Computed values

When substitutional Cr on the Hf site (Cr_Hf) in monoclinic hafnia (charge -1, 3 unpaired electrons) is calculated with DFT-HSE06, the minimum principal value of the onsite force-constant tensor Φii of the chromium atom is 15.3 eV/Å², the on-site force constant of Cr along the intermediate principal axis is 17.1 eV/Å² and the largest eigenvalue of the on-site force-constant matrix of Cr is 22.9 eV/Å².